Computed values

1. W self-diffusion along the Σ13 (431)[-111] symmetric tilt grain boundary in bcc W: r2SCAN (remark: this method missed its lab check) energy required to form a W vacancy 2.28 eV, W self-interstitial formation energy 2.74 eV